First-principles data

formula  space group  method  atomic volume [Å3/atom]
Rb4PtAs2  R-3m  PET-OMat-S (machine-learned potential)  41.3